DFT results

LDA (VWN) gives HgZnS2 in P3m1 (remark: doubtful: the gap is so narrow that the bands may be inverted) a hole conductivity effective mass (directional harmonic mean) of 0.125 mₑ.

DFT-PBEsol predicts that Zr2GeSiO8 in I-4 has a hole conductivity effective mass (directional harmonic mean) of 1.507 mₑ.

PBE+D3(BJ) gives SnCl4 in P2/c (remark: doubtful) a hole conductivity effective mass (directional harmonic mean) of 2.022 mₑ.

PBEsol+D3(BJ) gives NaAgSe in P4/nmm ((1,1) superlattice) (remark: doubtful: the gap is so narrow that the bands may be inverted) a hole conductivity effective mass (directional harmonic mean) of 0.142 mₑ.

DFT-PBEsol predicts that CdHgZnS3 in P3m1 has a hole conductivity effective mass (directional harmonic mean) of 0.185 mₑ.

DFT (LDA) predicts that Al2InGaP2As2 in R3m ((1,1) superlattice) has a hole conductivity effective mass (directional harmonic mean) of 0.192 mₑ.

PBE+D3(BJ) gives BeBrCl in Pban ((2,2) superlattice) a hole conductivity effective mass (directional harmonic mean) of 2.265 mₑ.

DFT-PBEsol gives Ti2Ni2SiGe in R3m (1 + 1 superlattice) (remark: doubtful) a hole conductivity effective mass (directional harmonic mean) of 0.963 mₑ.